Simulation summary

DFT (r2SCAN) gives a Ga atom (bonded to 5 O; 2.66 Å from the defect) at interstitial H (charge +1; as a hydroxyl; nearest metals Ga at 2.3 Å, Ga at 2.7 Å, In at 2.8 Å, Zn at 2.9 Å and In at 3.0 Å) in amorphous InGaZnO4 generated with a cooling rate of 3 K/ps (remark: not checked against measurements; a learned potential made the glass; includes a lasting rearrangement of the glass; without the cell's charged background, about 0.2 eV higher per unit of positive charge; with the core hole its sign may differ) an initial-state Ga 1s binding energy relative to the average for gallium in the defect-free film of -0.47 eV and a Ga 1s BE shift (initial state only, same atom, defective minus pristine) of -0.35 eV.
DFT (r2SCAN) gives a Ga atom (bonded to 4 O; 2.93 Å from the defect) at an O vacancy (charge +2; the missing O was bonded to 2 Ga and 1 Zn; nearest metals Zn at 2.1 Å, Ga at 2.7 Å, Ga at 2.9 Å, Ga at 3.3 Å and Ga at 3.3 Å) in amorphous In-Ga-Zn-O (In:Ga:Zn = 1:2:1) (remark: not checked against measurements; a learned potential made the glass; includes a lasting rearrangement of the glass; without the cell's charged background, about 0.2 eV higher per unit of positive charge; with the core hole its sign may differ) an initial-state Ga 1s binding energy relative to the average for gallium in the defect-free film of 0.38 eV and a Ga 1s BE shift (initial state only, same atom, defective minus pristine) of 0.33 eV.
DFT (r2SCAN) predicts that a Ga atom (bonded to 4 O; 3.07 Å from the defect) at an O vacancy holding two H (charge +2; as one H on metal and a hydroxyl; the missing O was bonded to 3 Ga; nearest metals Ga at 1.8 Å, Ga at 1.9 Å, Ga at 2.4 Å, Ga at 3.1 Å and Ga at 3.5 Å) in Ga2O3 in the amorphous phase (remark: not checked against measurements; a learned potential made the glass; without the cell's charged background, about 0.2 eV higher per unit of positive charge; with the core hole its sign may differ) has an initial-state Ga 1s binding energy relative to the average for gallium in the defect-free film of 0.78 eV and a Ga 1s BE shift (initial state only, same atom, defective minus pristine) of 0.26 eV.
DFT (r2SCAN) predicts that a Ga atom (bonded to 4 O; to 5 O without the defect; 2.44 Å from the defect) at an O vacancy (charge 0; the missing O was bonded to 2 In, 1 Ga and 1 Zn; nearest metals Zn at 1.4 Å, In at 2.3 Å, In at 2.4 Å, Ga at 2.4 Å and Zn at 3.5 Å) in amorphous In-Ga-Zn-O (In:Ga:Zn = 2:1:1) (remark: not checked against measurements; a learned potential made the glass; it may ionize in a larger cell; with the core hole its sign may differ) has an initial-state Ga 1s binding energy relative to the average for gallium in the defect-free film of 0.40 eV and a Ga 1s BE shift (initial state only, same atom, defective minus pristine) of 0.37 eV.
DFT (r2SCAN) predicts that a Ga atom (bonded to 4 O; 3.06 Å from the defect) at interstitial H (charge -1; as H on metal; nearest metals Ga at 1.5 Å, Zn at 2.6 Å, Ga at 3.0 Å, Ga at 3.0 Å and Ga at 3.1 Å) in amorphous In-Ga-Zn-O (In:Ga:Zn = 1:3:2) (remark: not checked against measurements; a learned potential made the glass; usually not the lowest form at this charge; without the cell's charged background, about 0.2 eV higher per unit of positive charge; with the core hole its sign may differ) has an initial-state Ga 1s binding energy relative to the average for gallium in the defect-free film of -0.10 eV and a Ga 1s BE shift (initial state only, same atom, defective minus pristine) of -0.09 eV.
DFT (r2SCAN) gives a Ga atom (neighbours O at 1.78, 1.81, 1.87 and 1.92 Å; nearest metal Zn at 2.84 Å) in amorphous In-Ga-Zn-O (In:Ga:Zn = 1:3:6) (defect-free, quenched sample 2) (remark: not checked against measurements; a learned potential made the glass) an initial-state Ga 1s binding energy relative to the average for gallium in the defect-free film of 0.37 eV.
DFT (r2SCAN) predicts that a Ga atom (bonded to 4 O; 3.92 Å from the defect) at an O vacancy holding one H (charge +1; as H on metal; the missing O was bonded to 3 Ga; nearest metals Ga at 2.0 Å, Ga at 2.2 Å, Ga at 2.7 Å, Ga at 3.0 Å and Ga at 3.3 Å) in amorphous oxide of In and Ga in the atomic ratio 1:5 (remark: not checked against measurements; a learned potential made the glass; includes a lasting rearrangement of the glass; without the cell's charged background, about 0.2 eV higher per unit of positive charge; with the core hole its sign may differ) has an initial-state Ga 1s binding energy relative to the average for gallium in the defect-free film of 0.13 eV and a Ga 1s BE shift (initial state only, same atom, defective minus pristine) of 0.09 eV.
DFT (r2SCAN) gives a Ga atom (bonded to 4 O and 1 H; to 4 O without the defect; 2.18 Å from the defect) at interstitial H (charge -1; as H on metal; nearest metals Ga at 1.7 Å, Ga at 2.0 Å, Ga at 2.2 Å, Ga at 2.7 Å and Ga at 2.9 Å) in amorphous oxide of Ga and Zn in the atomic ratio 5:1 (remark: not checked against measurements; a learned potential made the glass; usually not the lowest form at this charge; without the cell's charged background, about 0.2 eV higher per unit of positive charge; with the core hole its sign may differ) an initial-state Ga 1s binding energy relative to the average for gallium in the defect-free film of -0.22 eV and a Ga 1s BE shift (initial state only, same atom, defective minus pristine) of -0.12 eV.